DFT results

We ran r2SCAN on the MnFe$_6$Sn(111) surface (Cmmm, No. 65) and found that its surface formation energy is 1.9 J/m2.
We ran r2SCAN on the (101) surface of Ba11Mg8Bi14 (C2/m) and found that its surface formation energy is 0.5 J/m2.
We ran r²SCAN+rVV10 on the MgZn$_2$Se$_3$(33$\bar{1}$) surface (Cc, No. 9) and found that its surface formation energy is 0.6 J/m2.
We ran r2SCAN on the Cr3Si-type trimolybdenum silicide(210) surface and found that its surface formation energy is 2.9 J/m2.
We ran r2SCAN on the SrBiFeTiO$_6$(01$\bar{1}$5) surface (R3, No. 146) (remark: may be polar) and found that its surface formation energy is 1.1 J/m2.
When the ordered CaHg$_{0.5}$Zn$_{0.5}$S$_2$(110) surface (I$\bar{4}$2m, No. 121) is calculated with r2SCAN, the surface formation energy is 0.5 J/m2.
We ran r2SCAN on a (0001) slab of SmAg3Se3 (R-3, rhombohedral) and found that its surface formation energy is 0.2 J/m2.
When the potassium silyl(010) surface (Pnma, No. 62) is calculated with r²SCAN+rVV10, the surface formation energy is 0.3 J/m2.
We ran r²SCAN+rVV10 on the (101) surface of orthorhombic LaTiO3 (Pnma) and found that its surface formation energy is 1.6 J/m2.
When the scandium monogermanide(010) surface (Cmcm, No. 63) is calculated with r2SCAN, the surface formation energy is 1.1 J/m2.
When the Sc$_5$CN$_4$(001) surface (I4/m, No. 87) is calculated with r2SCAN, the surface formation energy is 1.4 J/m2.
When the YCo$_3$Ni$_2$(110) surface (Cmmm, No. 65) is calculated with r2SCAN, the surface formation energy is 1.8 J/m2.
We ran r2SCAN on the (151) surface of Fe5Ni (Cmmm) and found that its surface formation energy is 2.6 J/m2.
We ran r2SCAN on the (01-12) surface of Hf2CuGa3 (P3m1) and found that its surface formation energy is 1.6 J/m2.
We ran r2SCAN on the NiIrSi(111) surface (F$\bar{4}$3m, No. 216) (no spin) and found that its surface formation energy is 2.1 J/m2.
We ran r²SCAN+rVV10 on the Sc$_3$AgO(001) surface (I4/mcm, No. 140) and found that its surface formation energy is 1.7 J/m2.
We ran r2SCAN on the CaYZn$_{10}$(013) surface (Pmmm, No. 47) and found that its surface formation energy is 1.2 J/m2.
When the (110) surface of Cu2InBS4 (I-4) is calculated with r2SCAN, the surface formation energy is 0.9 J/m2.
When the (01-18) surface of Sb8Se3 (R-3m) is calculated with r²SCAN+D4 (remark: perhaps lowered by a distortion), the surface formation energy is 0.5 J/m2.
When the (10-1) surface of Ca2FeTaO6 (P21/m) is calculated with r2SCAN, the surface formation energy is 1.1 J/m2.
We ran r²SCAN+rVV10 on the orthorhombic perovskite barium hafnium sulfide(001) surface and found that its surface formation energy is 0.8 J/m2.
We ran r2SCAN on the ScTaRu$_2$(110) surface (Fm$\bar{3}$m, No. 225) and found that its surface formation energy is 2.5 J/m2.
When the AgGe$_3$Te$_4$(10$\bar{1}$) surface (Pm, No. 6) is calculated with r²SCAN+rVV10, the surface formation energy is 0.4 J/m2.
When the sodium yttrium orthosilicate(101) surface (Pnma, No. 62) is calculated with r2SCAN, the surface formation energy is 1.1 J/m2.